Computed values

| Formula | Case | Functional | Remark | ω_soft (E ∥ a) [cm^-1] | b-axis soft-mode frequency [cm^-1] | c-axis soft-mode frequency [cm^-1] | Soft-mode fraction of the ionic dielectric constant along a | b-axis soft-mode contribution normalized to the b-axis ionic dielectric constant | Soft-mode fraction of the ionic dielectric constant along c |
|---|---|---|---|---|---|---|---|---|---|
| anatase polymorph of TiO2 with 1 O-site vacancy and substitution of 2 Ti by Al per 8 formula units | lowest arrangement found, (101) film at +2% biaxial strain, space group P-1, the ideal anatase cell's axes | PBEsol | the same calculation in r2SCAN+rVV10 missed its lab check; for one orientation of the dopants; r2SCAN+rVV10 missed a lab check of how strain shifts anatase's soft mode | 531 | 63 | 319 | 0.11 | 0.26 | 0.27 |